DFT results

Formula	System	Method	Remark	Result
gallium zinc oxide (amorphous, 5 Ga per 1 Zn)	O atom (bonded to 3 Ga; 2.60 Å from the defect) at interstitial H (charge -1; as a hydroxyl; nearest metals Ga at 2.4 Å, Ga at 2.5 Å, Ga at 2.6 Å, Ga at 3.1 Å and Ga at 3.2 Å)	HSE06 on r2SCAN geometries	such values missed their lab check; a learned potential made the glass; metals trap two of the electrons; includes a lasting rearrangement of the glass	quadrupole coupling C_Q of ¹⁷O 5.64 MHz
amorphous In-Ga-Zn-O (In:Ga:Zn = 5:1:6)	O atom (bonded to 1 In and 3 Zn; 2.66 Å from the defect) at an O vacancy holding two H (charge +2; as one H on metal and a hydroxyl; the missing O was bonded to 1 In and 2 Zn; nearest metals Zn at 1.9 Å, Zn at 2.0 Å, In at 2.2 Å, Zn at 2.7 Å and Zn at 3.1 Å)	LAK on r2SCAN geometries	such values missed their lab check; a learned potential made the glass	quadrupole coupling C_Q of ¹⁷O -1.97 MHz
amorphous In-Ga oxide (In:Ga = 1:5)	O atom (bonded to 3 Ga at 1.87 to 2.03 Å), defect-free, quenched sample 5	LAK on r2SCAN geometries	such values missed their lab check; a learned potential made the glass	quadrupole coupling C_Q of ¹⁷O 5.07 MHz
amorphous In-Ga-Zn oxide (In:Ga:Zn = 10:1:1)	O atom (bonded to 2 In and 1 Ga; to 3 In and 1 Ga without the defect; 3.22 Å from the defect) at an O vacancy holding one H (charge +1; as H on metal; the missing O was bonded to 2 Ga and 1 Zn; nearest metals Ga at 1.8 Å, Zn at 1.9 Å, Ga at 2.8 Å, Ga at 3.2 Å and In at 3.5 Å)	DFT-r2SCAN	such values missed their lab check; a learned potential made the glass	quadrupole coupling C_Q of ¹⁷O 4.46 MHz; field-gradient asymmetry η 0.40
amorphous In-Zn oxide (In:Zn = 1:1)	O atom (bonded to 2 In and 2 Zn; 3.40 Å from the defect) at an O vacancy with one H 2.2 Å away (charge -1; as H on metal; the missing O was bonded to 2 In and 1 Zn; the metals nearest to the vacant site are Zn at 1.7 Å, In at 1.7 Å, In at 1.9 Å, Zn at 3.1 Å and Zn at 3.5 Å)	LAK on r2SCAN geometries	such values missed their lab check; a learned potential made the glass; it may ionize in a larger cell; metals trap two of the electrons, and in HSE06 such forms are almost never as stable as charge +1	quadrupole coupling C_Q of ¹⁷O -2.22 MHz
amorphous In-Zn oxide (In:Zn = 1:3)	O atom (bonded to 2 In and 3 Zn; to 2 In and 2 Zn without the defect; 3.81 Å from the defect) at an O vacancy with one H 2.1 Å away (charge -1; as H on metal; the missing O was bonded to 2 In and 2 Zn; the metals nearest to the vacant site are Zn at 1.7 Å, In at 2.0 Å, Zn at 2.3 Å, In at 2.6 Å and Zn at 2.6 Å)	HSE06 on r2SCAN geometries	such values missed their lab check; a learned potential made the glass; it may ionize in a larger cell; metals trap two of the electrons, and in HSE06 such forms are almost never as stable as charge +1	quadrupole coupling C_Q of ¹⁷O -1.98 MHz
amorphous Ga-Zn oxide (Ga:Zn = 1:1)	O atom (bonded to 2 Ga and 1 Zn; 3.27 Å from the defect) at an O vacancy (charge +2; the missing O was bonded to 2 Ga and 1 Zn; nearest metals Zn at 1.8 Å, Ga at 2.0 Å, Ga at 2.4 Å, Ga at 3.0 Å and Zn at 3.2 Å)	LAK on r2SCAN geometries	such values missed their lab check; a learned potential made the glass	quadrupole coupling C_Q of ¹⁷O 5.71 MHz
amorphous In-Ga-Zn-O (In:Ga:Zn = 2:3:1)	O atom (bonded to 1 In and 2 Ga; to 2 In and 1 Ga without the defect; 3.95 Å from the defect) at an O vacancy holding one H (charge +1; as H on metal; the missing O was bonded to 1 In, 2 Ga and 1 Zn; nearest metals Ga at 2.0 Å, Zn at 2.1 Å, In at 2.3 Å, Ga at 2.4 Å and Ga at 3.4 Å)	DFT-r2SCAN	such values missed their lab check; a learned potential made the glass; includes a lasting rearrangement of the glass	quadrupole coupling C_Q of ¹⁷O -4.01 MHz; field-gradient asymmetry η 0.88
amorphous In-Ga-Zn-O (In:Ga:Zn = 1:2:1)	O atom (bonded to 1 In and 2 Ga; 3.14 Å from the defect) at interstitial H (charge +1; as a hydroxyl; nearest metals Ga at 2.4 Å, Zn at 2.6 Å, Ga at 2.7 Å, Ga at 3.3 Å and In at 3.4 Å)	LAK on r2SCAN geometries	such values missed their lab check; a learned potential made the glass; the sign means little, as η is near 1	quadrupole coupling C_Q of ¹⁷O -3.49 MHz
indium zinc oxide (amorphous, 5 In per 1 Zn)	O atom (bonded to 3 In at 2.06 to 2.13 Å), quenched structure 7, no defects	LAK on r2SCAN geometries	such values missed their lab check; a learned potential made the glass	quadrupole coupling C_Q of ¹⁷O 4.42 MHz
gallium zinc oxide (amorphous, 2 Ga per 1 Zn)	O atom (bonded to 2 Ga and 1 Zn; 2.93 Å from the defect) at interstitial H (charge +1; as a hydroxyl; nearest metals Ga at 2.3 Å, Zn at 2.6 Å, Zn at 2.6 Å, Ga at 3.1 Å and Zn at 3.1 Å)	DFT-r2SCAN	such values missed their lab check; a learned potential made the glass	quadrupole coupling C_Q of ¹⁷O 6.46 MHz; field-gradient asymmetry η 0.24
amorphous In-Ga oxide (In:Ga = 1:2)	O atom (bonded to 1 In and 2 Ga at 1.85 to 2.10 Å) (the higher in coupling of 2 such), defect-free, quenched sample 7	r2SCAN with semicore states	such values missed their lab check; a learned potential made the glass	quadrupole coupling C_Q of ¹⁷O 5.20 MHz
amorphous Ga-Zn oxide (Ga:Zn = 1:5)	O atom (bonded to 1 Ga and 2 Zn; 2.94 Å from the defect) at an O vacancy holding two H (charge 0; as two H on metals; the missing O was bonded to 1 Ga and 3 Zn; nearest metals Ga at 1.8 Å, Zn at 2.0 Å, Zn at 2.7 Å, Zn at 2.8 Å and Zn at 3.1 Å)	LAK on r2SCAN geometries	such values missed their lab check; a learned potential made the glass	quadrupole coupling C_Q of ¹⁷O 5.12 MHz
amorphous In-Ga-Zn oxide (In:Ga:Zn = 4:1:1)	O atom (bonded to 2 In and 1 Zn; to 3 In and 1 Zn without the defect; 2.99 Å from the defect) at an O vacancy (charge +2; the missing O was bonded to 2 In and 1 Zn; nearest metals Zn at 1.9 Å, In at 1.9 Å, In at 2.3 Å, In at 3.1 Å and In at 3.2 Å)	LAK on r2SCAN geometries	such values missed their lab check; a learned potential made the glass	quadrupole coupling C_Q of ¹⁷O -4.08 MHz
amorphous In-Ga-Zn oxide (In:Ga:Zn = 1:3:6)	O atom (bonded to 1 Ga and 3 Zn at 1.91 to 2.07 Å), defect-free, quenched sample 5	LAK on r2SCAN geometries	such values missed their lab check; a learned potential made the glass	quadrupole coupling C_Q of ¹⁷O -1.85 MHz
amorphous In-Ga-Zn-O (In:Ga:Zn = 1:3:2)	O atom (bonded to 2 In, 1 Ga and 1 Zn; 2.67 Å from the defect) at an O vacancy holding one H (charge -1; as H on metal; the missing O was bonded to 2 In, 1 Ga and 1 Zn; nearest metals Ga at 2.1 Å, In at 2.2 Å, Zn at 2.2 Å, In at 2.4 Å and Zn at 3.2 Å)	DFT-r2SCAN	such values missed their lab check; a learned potential made the glass; it may ionize in a larger cell; metals trap two of the electrons, and in HSE06 such forms are almost never as stable as charge +1	quadrupole coupling C_Q of ¹⁷O 2.71 MHz; field-gradient asymmetry η 0.55
amorphous In-Ga-Zn-O (In:Ga:Zn = 1:4:1)	O atom (bonded to 3 Ga; 2.80 Å from the defect) at an O vacancy holding one H (charge -1; as H on metal; the missing O was bonded to 1 In, 2 Ga and 1 Zn; nearest metals Ga at 1.7 Å, Zn at 2.1 Å, In at 2.3 Å, Ga at 2.6 Å and Ga at 3.4 Å)	HSE06 on r2SCAN geometries	such values missed their lab check; a learned potential made the glass; metals trap two of the electrons, and in HSE06 such forms are almost never as stable as charge +1; includes a lasting rearrangement of the glass	quadrupole coupling C_Q of ¹⁷O 6.37 MHz
gallium zinc oxide (amorphous, 1 Ga per 2 Zn)	O atom (bonded to 1 Ga and 3 Zn; 3.88 Å from the defect) at interstitial H (charge -1; as H on metal; nearest metals Zn at 1.7 Å, Zn at 1.8 Å, Zn at 1.9 Å, Zn at 2.6 Å and Zn at 3.3 Å)	HSE06 on r2SCAN geometries	such values missed their lab check; a learned potential made the glass; usually not the lowest form at this charge	quadrupole coupling C_Q of ¹⁷O -2.76 MHz
amorphous In-Ga-Zn oxide (In:Ga:Zn = 3:1:2)	O atom (bonded to 2 In and 2 Zn; 3.90 Å from the defect) at interstitial H (charge -1; as H on metal; nearest metals In at 1.8 Å, Zn at 2.0 Å, Ga at 2.7 Å, In at 2.8 Å and Zn at 2.9 Å)	LAK on r2SCAN geometries	such values missed their lab check; a learned potential made the glass; usually not the lowest form at this charge; includes a lasting rearrangement of the glass	quadrupole coupling C_Q of ¹⁷O -3.56 MHz
indium zinc oxide (amorphous, 1 In per 2 Zn)	O atom (of a hydroxyl; neighbours Zn at 1.93 Å (which has 4 O), Zn at 2.00 Å (5 O); H at 0.962 Å; 0.96 Å from the defect) at interstitial H (charge -1; as a hydroxyl; nearest metals Zn at 2.4 Å, Zn at 2.5 Å, In at 2.9 Å, Zn at 3.0 Å and In at 3.1 Å)	HSE06 on r2SCAN geometries	such values missed their lab check; a learned potential made the glass; it may ionize in a larger cell; metals trap two of the electrons, and in HSE06 such forms are almost never as stable as charge +1; includes a lasting rearrangement of the glass	quadrupole coupling C_Q of ¹⁷O -7.56 MHz; field-gradient asymmetry η 0.28
indium gallium oxide (amorphous, 2 In per 1 Ga)	O atom (bonded to 2 In and 1 Ga; 2.67 Å from the defect) at interstitial H (charge +1; as a hydroxyl; nearest metals In at 2.5 Å, In at 2.7 Å, Ga at 2.7 Å, In at 2.7 Å and In at 2.9 Å)	LAK on r2SCAN geometries	such values missed their lab check; a learned potential made the glass	quadrupole coupling C_Q of ¹⁷O 4.91 MHz
amorphous In-Ga-Zn-O (In:Ga:Zn = 3:1:1)	O atom (of a hydroxyl; neighbours Zn at 2.05 Å (which has 5 O), In at 2.21 Å (5 O), In at 2.50 Å (7 O); H at 0.979 Å; 0.98 Å from the defect) at interstitial H (charge -1; as a hydroxyl; nearest metals Zn at 2.6 Å, In at 2.9 Å, In at 2.9 Å, Ga at 3.0 Å and In at 3.1 Å)	LAK on r2SCAN geometries	such values missed their lab check; a learned potential made the glass; it may ionize in a larger cell; metals trap two of the electrons, and in HSE06 such forms are almost never as stable as charge +1	quadrupole coupling C_Q of ¹⁷O -5.69 MHz; field-gradient asymmetry η 0.35
amorphous In-Ga-Zn oxide (In:Ga:Zn = 2:1:3)	O atom (of a hydroxyl; neighbours Zn at 1.99 Å (which has 4 O), Zn at 2.02 Å (4 O), Zn at 2.02 Å (3 O); H at 1.001 Å; 1.0 Å from the defect) at interstitial H (charge -1; as a hydroxyl; nearest metals Zn at 2.1 Å, Zn at 2.3 Å, Zn at 2.4 Å, In at 2.5 Å and In at 2.7 Å)	HSE06 on r2SCAN geometries	such values missed their lab check; a learned potential made the glass; the structure isn't a minimum in HSE06; metals trap two of the electrons, and in HSE06 such forms are almost never as stable as charge +1; includes a lasting rearrangement of the glass	quadrupole coupling C_Q of ¹⁷O -4.01 MHz; field-gradient asymmetry η 0.25
indium zinc oxide (amorphous, 1 In per 5 Zn)	O atom (bonded to 2 In and 2 Zn; 3.17 Å from the defect) at an O vacancy holding one H (charge +1; as H on metal; the missing O was bonded to 2 In and 2 Zn; nearest metals Zn at 2.0 Å, In at 2.2 Å, Zn at 2.3 Å, In at 2.4 Å and In at 2.8 Å)	LAK on r2SCAN geometries	such values missed their lab check; a learned potential made the glass	quadrupole coupling C_Q of ¹⁷O -2.33 MHz
amorphous In-Ga-Zn-O (In:Ga:Zn = 3:2:1)	O atom (bonded to 2 In and 1 Ga; 2.56 Å from the defect) at an O vacancy (charge +2; the missing O was bonded to 1 In, 2 Ga and 1 Zn; nearest metals Zn at 2.4 Å, Ga at 2.5 Å, In at 2.8 Å, Ga at 2.9 Å and Ga at 3.5 Å)	DFT-r2SCAN	such values missed their lab check; a learned potential made the glass	quadrupole coupling C_Q of ¹⁷O 5.59 MHz; field-gradient asymmetry η 0.81
indium zinc oxide (amorphous, 2 In per 1 Zn)	O atom (bonded to 1 In and 2 Zn; 2.08 Å from the defect) at an O vacancy (charge 0; the missing O was bonded to 2 In and 1 Zn; nearest metals In at 1.5 Å, In at 1.9 Å, Zn at 2.1 Å, Zn at 3.6 Å and In at 3.6 Å)	LAK on r2SCAN geometries	such values missed their lab check; a learned potential made the glass; includes a lasting rearrangement of the glass	quadrupole coupling C_Q of ¹⁷O 4.32 MHz
amorphous In-Ga-Zn oxide (In:Ga:Zn = 2:1:2)	O atom (bonded to 1 In and 2 Zn; 1.64 Å from the defect) at interstitial H (charge +1; as a hydroxyl; nearest metals Zn at 2.5 Å, In at 2.6 Å, In at 2.7 Å, Zn at 2.9 Å and In at 3.1 Å)	LAK on r2SCAN geometries	such values missed their lab check; a learned potential made the glass	quadrupole coupling C_Q of ¹⁷O -2.72 MHz
melt-quenched amorphous InGaZnO4 (quench rate 3 K/ps)	O atom (bonded to 1 In, 1 Ga and 1 Zn; to 2 In and 1 Ga without the defect; 1.65 Å from the defect) at an O vacancy (charge +2; the missing O was bonded to 2 In and 2 Zn; nearest metals Zn at 2.1 Å, In at 2.2 Å, In at 2.3 Å, Zn at 2.5 Å and Ga at 2.7 Å)	DFT-r2SCAN	such values missed their lab check; a learned potential made the glass; includes a lasting rearrangement of the glass	quadrupole coupling C_Q of ¹⁷O 5.72 MHz; field-gradient asymmetry η 0.54
indium gallium oxide (amorphous, 1 In per 1 Ga)	O atom (of a hydroxyl; neighbours Ga at 1.90 Å (which has 5 O), In at 2.08 Å (5 O); H at 0.966 Å; 0.97 Å from the defect) at interstitial H (charge +1; as a hydroxyl; nearest metals In at 2.5 Å, Ga at 2.5 Å, Ga at 2.7 Å, Ga at 3.1 Å and Ga at 3.1 Å)	HSE06 on r2SCAN geometries	such values missed their lab check; a learned potential made the glass; includes a lasting rearrangement of the glass; the sign means little, as η is near 1	quadrupole coupling C_Q of ¹⁷O -6.89 MHz; field-gradient asymmetry η 0.92